## sublimation of ZrCl4, chain polymer in P2/c, Z(primitive) = 2
r2SCAN-D4//rev-vdW-DF2 results
remark: the same calculation in rev-vdW-DF2 missed its lab check on differences between like compounds
electronic sublimation energy (no vibrational corrections): 92.8 kJ/mol
molar sublimation enthalpy Δ_subH_m(298 K): 88.1 kJ/mol
dispersion component (D4) of the static energy of sublimation: 29.7 kJ/mol

## AlH(CH3)Cl* -> AlH(CH3)* + Cl* on γ-TiAl(110) with Al termination
rev-vdW-DF2 results
r(Al···Cl) of the scissile bond in the transition structure: 3.12 Å
ν_imag of the transition state (magnitude, slab frozen): 63 1/cm
net atomic Bader charges summed over the adsorbate in the transition state: -1.33 e
change in forward activation energy on including zero-point energy: -0.01 eV

## uncovered (0001) face of ruthenium, C atom (bonded to H, 2 C and Zr; one of 5 alike) of intact adsorbed ZrCp(NMe2)3, adsorbed at a surface density of 0.99 × 10¹⁴ per cm²
PBEsol ΔSCF on r2SCAN+rVV10 geometries results
remark: its lab check passed, but had no case like this; the hole is probably overscreened in this small cell; a charge-transfer final state, so the main line may lie higher
binding energy E_b of the carbon 1s level with respect to the Fermi energy after calibration to one experimental line: 285.13 eV

## gas-phase dissociative ionization e⁻ + Pd(PMe3) → Pd + PMe3⁺ + 2 e⁻
CCSD(T)//ωB97X-D3(BJ) results
remark: not checked against measurements
thermodynamic threshold energy at 0 K: 10.01 eV